Simulation summary

Calculations on a neutral Fe-on-Rh antisite defect (FeRh) in Al₃Rh₂Fe [P4/mmm] (24-atom cell) with r2SCAN (remark: doubtful) yield an average outward displacement of the defect's nearest neighbors of -0.050 angstrom and a largest displacement magnitude among host-lattice atoms of 0.138 angstrom.

With r2SCAN, we obtain for a neutral vanadium-on-W antisite defect in WV₂ [Fd3̄m] (24-atom cell) an average outward displacement of the defect's nearest neighbors of -0.009 angstrom and a largest displacement magnitude among host-lattice atoms of 0.011 angstrom.